Simulation summary

Task: estimate the OFR2 result for BaAu3Ga in I4mm (remark: doubtful: it includes the strain energy of another functional's geometry).
Answer: formation energy per atom -0.58 eV atom⁻¹

Q: What does SG4 give for Sn3Ge3S2Se2Te2 in Pmm2 (1/1 superlattice)?
A: The formation energy per atom is -0.24 eV atom⁻¹.

Task: estimate the DFT (PBEsol) result for Au2Cu2Cd2Pd in Pmm2 (1/1 superlattice).
Answer: formation energy per atom -0.06 eV atom⁻¹

Q: What does hybrid DFT (HSE06) give for Mo2RuPtSi2 in Pmc21 (1 + 1 superlattice)?
A: The formation energy per atom is -0.53 eV atom⁻¹.

Q: What does optB86b-vdW give for Pd2AlCd in Fm-3m (remark: doubtful: it includes the strain energy of another functional's geometry)?
A: The formation energy per atom is -0.58 eV atom⁻¹.

Q: What does DFT (LDA) give for AlCrV2 in P4_2/mmc (remark: doubtful: it includes the strain energy of another functional's geometry)?
A: The formation energy per atom is -0.10 eV atom⁻¹.

Task: estimate the optB88-vdW result for GaPdNiSrSi in Pma2 (2/2 superlattice) (remark: doubtful: it includes the strain energy of another functional's geometry).
Answer: formation energy per atom -0.63 eV atom⁻¹

Task: estimate the hybrid DFT (HSE06) result for TaNbPt in Fmmm.
Answer: formation energy per atom -0.53 eV atom⁻¹

Task: estimate the PET-OMAD-S (machine-learned potential) result for chalcopyrite zinc tin diarsenide.
Answer: formation energy per atom -0.15 eV atom⁻¹
In the lab, ZnSnAs2 (I-42d) shows a formation enthalpy of -58.6 kJ/mol.

Q: What does PET-MAD-S 1.6 (machine-learned potential) give for Au8PdAgSr2 in P-6m2 (1/1 superlattice)?
A: The formation energy per atom is -0.47 eV atom⁻¹.

Task: estimate the PET-OMat-S (machine-learned potential) result for Hf2AuIn in I4/mmm.
Answer: formation energy per atom -0.29 eV atom⁻¹

Task: estimate the WC result for AuHgCuLa in Amm2 (1/1 superlattice) (remark: doubtful: it includes the strain energy of another functional's geometry).
Answer: formation energy per atom -0.39 eV atom⁻¹

Q: What does SCAN give for Rh2LaSi2O in I4/mmm (remark: doubtful: it includes the strain energy of another functional's geometry)?
A: The formation energy per atom is -1.63 eV atom⁻¹.

Task: estimate the RPA@r²SCAN result for Sn2CaSe3 in P-3m1.
Answer: formation energy per atom -1.00 eV atom⁻¹

Q: What does RPA@r²SCAN give for D022 niobium trialuminide?
A: The formation energy per atom is -0.46 eV atom⁻¹.

Task: estimate the DFT (PBEsol) result for Co2RhIrMo4 in P4/mmm (1/1 superlattice).
Answer: formation energy per atom -0.12 eV atom⁻¹